DFT results

Q: What does PBE give for CuPt-ordered Ga$_{0.5}$Al$_{0.5}$As (remark: doubtful: it includes the strain energy of another functional's geometry)?
A: The enthalpy of formation is -0.41 eV/atom.

Q: What does PBEsol give for orthorhombic ordered Ge$_{0.0625}$Si$_{0.9375}$ (#38) (biaxial ε$_{∥}$ = -1.6%, (010) plane)?
A: The maximum distance from Si to its first-shell neighbors is 2.389 angstrom and the lattice strain perpendicular to the (010) planes is 0.916 %.

Q: What does PBE give for rhombohedral CaFe$_{3}$Al$_{9}$ (#155)?
A: The V/N is 16.7 A^3/atom.

Task: estimate the SevenNet-0 (machine-learned potential) result for orthorhombic ordered In$_{0.25}$Ga$_{0.75}$P (#38).
Answer: frequency of the lowest Γ-point optical mode (negative values denote imaginary frequencies) 60.99 1/cm

Task: estimate the CHGNet 0.3.0 (machine-learned potential) result for tetragonal niobium monoarsenide (NbAs) (#109) (biaxial ε$_{∥}$ = +1.2%, (001) plane).
Answer: E$_{strain}$ 2.150 meV atom⁻¹ and average in-plane stress (tensile positive) 1.486 GPa

Task: estimate the PBE+D3(BJ) result for monoclinic ordered W$_{0.25}$Mo$_{0.75}$S$_{2}$ (#8) (under uniaxial strain of +0.5% in the [001] direction).
Answer: frequency of the lowest Γ-point optical mode (negative values denote imaginary frequencies) 35.13 1/cm, direction-averaged optical dielectric constant 12.78 and long-wavelength refractive index n$_{∞}$ averaged over polarisation directions 3.575

Q: What does PBE give for In8SeSTe6 (Cmm2, No. 35) (+3% axial strain in the [010] direction)?
A: The E$_{strain}$ is 2.231 meV atom⁻¹ and the uniaxial stress (tension positive) is 0.725 GPa.

Q: What does PBEsol+U give for tetragonal ordered ZnS$_{0.8}$Se$_{0.2}$ (#119)?
A: The computed smallest valence-to-conduction band gap at the same k-point is 1.921 eV.